| formula | symmetry | case | method | result |
|---|---|---|---|---|
| GdYZr2Sb2 | I4mm | 121Sb Mössbauer spectrum | r2SCAN+rVV10 | mean isomer shift against InSb 2.10 mm/s |
| BaRh5Sb2 | Immm | - | DFT (r2SCAN) | unscreened plasma energy of free electrons 3.51 eV; least unscreened plasma energy over polarisations 3.17 eV; lowest plasmon 12.58 eV; plasmonic quality −ε1/ε2 at 633 nm 0.29; sunlight absorbed by an opaque piece 39 %; daylight through a 10 nm film 24 % |